At the r²SCAN level, NiAs-type scandium monotelluride shows a density of 5.58 g/cm³, a cohesive energy of 4.49 eV/atom and a states at Fermi level of 0.69 per eV per atom. In the lab, ScTe (P63/mmc) shows a density of 5.65 g/cm³ (hexagonal, 298 K).

At the r²SCAN level, Cd₃AsBr₃ in #115 shows a density of 4.96 g/cm³, an energy above competing phases of 100 meV/atom, a cohesive energy of 2.09 eV/atom and a states at Fermi level of 0.02 per eV per atom.